Simulation summary

Within HSE06 on r2SCAN geometries, an In atom (neighbours O at 2.02, 2.11, 2.16, 2.20 and 2.26 Å; nearest metal Zn at 3.03 Å; 5.02 Å from the defect) at an O vacancy (charge +1; the missing O was bonded to 2 In and 2 Zn; nearest metals Zn at 1.9 Å, In at 2.2 Å, In at 2.3 Å, Zn at 2.5 Å and Zn at 3.2 Å) in a-InGaZnO4 (cooling rate 270 K/ps) (remark: a learned potential made the glass; this form is never the stable one in HSE06) is found to have a net s spin on the atom (in its PAW sphere) of 0.004 electrons, a net p spin on the atom (in its PAW sphere) of 0.002 electrons and a net d spin on the atom (in its PAW sphere) of 0.000 electrons.